First-principles data

At the DSH level, rhombohedral I6In2KY in R3, #146 shows a theoretical largest spacing between adjacent energy levels near the Fermi level of 4.233 eV and a theoretical HOMO-LUMO gap of 4.233 eV.
At the HSE level, the neutral N vacancy (site 4 of 6) in monoclinic AsB5Ga2N6 in Cm, #8 (cell size N_atoms = 42) shows a theoretical largest spacing between adjacent energy levels near the Fermi level of 1.673 eV and a theoretical HOMO-LUMO gap of 0.000 eV.
At the HSE level, Ni at the vanadium position in tetragonal O6Ta2V in P42/mnm, #136 (on 1 of 4 sublattice sites) (remark: not the ground state) shows a theoretical largest spacing between adjacent energy levels near the Fermi level of 1.522 eV, a theoretical HOMO-LUMO gap of 1.522 eV, a net magnetic moment of the simulation cell (spin only) of 11 Bohr magnetons and a highest spin magnetic moment among all atomic sites of 2.336 Bohr magnetons.
At the MS1 level, Br substituting for Te in Cd3SSeTe in Cc (1 in 6) shows a theoretical largest spacing between adjacent energy levels near the Fermi level of 0.902 eV and a theoretical HOMO-LUMO gap of 0.000 eV.
At the HSEsol level, Rb substituting for K in K3B6O10Br in R3m (1 in 6) shows a theoretical largest spacing between adjacent energy levels near the Fermi level of 6.483 eV and a theoretical HOMO-LUMO gap of 6.483 eV.
According to GGA-PBEsol, Cd2SSe in Pmm2 has a theoretical largest spacing between adjacent energy levels near the Fermi level of 0.578 eV and a theoretical HOMO-LUMO gap of 0.578 eV.
According to HSE, triclinic C2Ge6Si5Sn3 in P1, #1 has a theoretical largest spacing between adjacent energy levels near the Fermi level of 0.285 eV and a theoretical HOMO-LUMO gap of 0.285 eV.
According to HSE, Hf at the La position in rhombohedral H6IrLa in R-3m, #166 (on 1 of 4 sublattice sites) has a theoretical largest spacing between adjacent energy levels near the Fermi level of 2.046 eV and a theoretical HOMO-LUMO gap of 0.000 eV.
According to r²SCAN, tetragonal At2Cl2Cs2Pb in I4/mmm, #139 has a theoretical largest spacing between adjacent energy levels near the Fermi level of 2.698 eV and a theoretical HOMO-LUMO gap of 2.698 eV.
According to HSE, Li at the Zn position in orthorhombic Ag2I4Zn in Pmn21, #31 (on 1 of 4 sublattice sites) (remark: doubtful: a missing or small moment may come from starting with too little spin, or none) has a theoretical largest spacing between adjacent energy levels near the Fermi level of 3.228 eV and a theoretical HOMO-LUMO gap of 0.000 eV.
At the r2SCAN+D3(BJ) level, the neutral Sb vacancy (site 1 of 2) in orthorhombic As2B5PSb2 in Imm2, #44 (cell size N_atoms = 50) shows a theoretical largest spacing between adjacent energy levels near the Fermi level of 0.364 eV and a theoretical HOMO-LUMO gap of 0.000 eV.
At the B3LYP level, a neutral N vacancy (site 3 of 8) in In2GaAl5N8 in Cm (32-atom cell) (remark: doubtful) shows a theoretical largest spacing between adjacent energy levels near the Fermi level of 2.873 eV, a net magnetic moment of the simulation cell (spin only) of 0.500 Bohr magnetons and a highest spin magnetic moment among all atomic sites of 0.036 Bohr magnetons.
According to HSE, the neutral Sc vacancy in rhombohedral AlN7Sc6 in R-3, #148 (cell size N_atoms = 28) has a theoretical largest spacing between adjacent energy levels near the Fermi level of 1.633 eV and a theoretical HOMO-LUMO gap of 0.000 eV.
At the HSE level, a neutral Si-on-Sn antisite defect (site 1 of 2) in tetragonal GeSi5Sn4 in I-4m2, #119 (cell size N_atoms = 30) shows a theoretical largest spacing between adjacent energy levels near the Fermi level of 0.787 eV and a theoretical HOMO-LUMO gap of 0.787 eV.
According to HSE, neutral interstitial Sr in trigonal CuF6NaSr in P312, #149 (cell size N_atoms = 27) (remark: doubtful) has a theoretical largest spacing between adjacent energy levels near the Fermi level of 2.820 eV.
According to SCAN+rVV10, rhombohedral Bi2LaO6Sc in R3, #146 has a theoretical largest spacing between adjacent energy levels near the Fermi level of 3.293 eV and a theoretical HOMO-LUMO gap of 3.293 eV.